Calculated properties

Q: What does ωB97X-D3(BJ) give for gaseous Ga((CH3)3CNH)F2?
A: The μ is 3.81 D.

Task: estimate the HSE06 hybrid DFT result for substitutional vanadium on the In site in ordered In0.25Al0.75P (P-43m) (an ordered alloy) (remark: this method missed its lab check).
Answer: max. stable charge state q 0.00 e and lowest thermodynamically stable charge state -1 e

Task: estimate the r2SCAN meta-GGA result for a near-interface oxygen interstitial in Al2O3/4H-SiC(0001) (0.4 Å into the amorphous Al2O3 from interface 2, the C face, (000-1), of 4H-SiC against Al2O3, bonded to 3 Si at charge +2, bonded to 2 Al + 1 C at charge -2) (remark: one site in one model; includes a wider rearrangement of the stack; the defect moves or rebonds away from this site; its depth differs with its charge; the same calculation in HSE06 missed its lab check).
Answer: effective correlation energy U for defect charge q = +1 -0.58 eV

Q: What does DD-PBE0 on HSE06 geometries give for substitutional Mn on the Hf site in ordered Hf0.5Zr0.5O2 (Pc) (polar orthorhombic phase, Hf and Zr in alternate (001) planes, charge 0, spin 3/2, about C1 symmetry, nucleus: Mn with 6 O at 1.85 to 2.06 Å, part of the defect and with the most spin) (remark: not checked against measurements)?
A: The nuclear quadrupole coupling constant of ⁵⁵Mn is 9.70 MHz.

Task: estimate the BEEF-vdW on rev-vdW-DF2 geometries result for an ordered monolayer of the amine C12H27N (R-NH2 → RNH2*, R = dodecyl) on pristine Ta-terminated θ-TaN (0001) surface (4.48 molecules per nm², 1 per cell) (remark: not checked against measurements; the uncoated surface has a lower, rebuilt form).
Answer: reaction energy per molecule relative to the uncoated surface and gas-phase molecules (negative = favorable) -1.57 eV

Q: What does binary-encounter-Bethe (BEB) theory on G0W0 levels//ωB97X-D3(BJ) give for gaseous AlCl2(StBu) (name: (tert-butanethiolato)dichloroaluminium) (remark: not checked against measurements)?
A: The position of the maximum in the electron ionisation cross-section is 68 eV.

Task: estimate the HSE06 on r2SCAN geometries result for an In atom (bonded to 5 O; to 6 O without the defect; 2.16 Å from the defect) at an O vacancy (charge 0; the missing O was bonded to 1 In, 2 Ga and 1 Zn; nearest metals Ga at 1.6 Å, Ga at 1.6 Å, In at 2.2 Å, Zn at 2.4 Å and In at 3.7 Å) in amorphous In-Ga-Zn oxide (In:Ga:Zn = 2:1:1) (remark: such values missed their lab check, which had only other elements; a learned potential made the glass; the sign means little, as η is near 1).
Answer: ¹¹⁵In quadrupolar coupling constant C_Q -219 MHz

Q: What does r2SCAN meta-GGA give for substitutional Mg on the Si site paired with substitutional F on the O site in α-quartz silica (in its lowest form at each charge) (remark: not checked against measurements)?
A: The minimum principal component of the elastic dipole tensor, charge state -1, Fermi level at the valence band maximum (positive for expansion) is 1.2 eV, the intermediate principal value of the force dipole tensor (elastic dipole, positive for dilation of the crystal) in the -1 charge state, E_F at the valence band top is 2.6 eV and the highest principal component of the elastic dipole tensor, P_max (charge state -1, Fermi level at the valence band maximum, positive for expansion of the host) is 7.8 eV.

Q: What does r2SCAN molecular dynamics give for one impact of a neutral 50 eV Ar atom on GaN(0001), with three Cl for every four top Ga atoms (incident along the normal, aimed at a point 0.1 Å from the highest atom, which is Cl, on a line that passes 0.13 Å from Cl 2.1 Å above the top and 0.40 Å from Ga at the top, slab at 0 K) (remark: not checked against measurements; one trajectory, not a mean)?
A: The count of broken slab bonds among the remaining atoms after relaxation is 6 and the N_new, new bonds in the slab between remaining atoms after relaxing is 3.

Task: estimate the r2SCAN+rVV10 result for one Ta atom on free-standing single-layer trigonal-prismatic (1H) MoS2 with one top-face S vacancy, at 6% biaxial tensile strain (at the transition state for passing through).
Answer: signed height from the midplane of the layer, positive above 1.22 Å, net atomic charge of Ta from Bader analysis 1.22 e, Hirshfeld spin population of Ta, N↑ − N↓ 0.12 μB, total magnetic moment 1 μB, nearest-neighbour Ta–S distance 2.35 Å and nearest-neighbour Ta–Mo distance 2.56 Å

Q: What does DD-RSH-CAM give for Si on Zn's site in MgZn3Se4 (P-43m) (an ordered alloy)?
A: The trap level E_t − E_v (0/2+) is 2.26 eV and the trap depth E_c − E_t (0/2+) is 1.11 eV.

Task: estimate the HSE06 on r2SCAN geometries result for an interstitial Co atom in densified a-SiO2 (charge 0, mean over cells) (remark: not checked against measurements; the glass is a bond-switching model; an electronic state is unsure).
Answer: migration barrier over 10 Å from the lowest-energy site 1.92 eV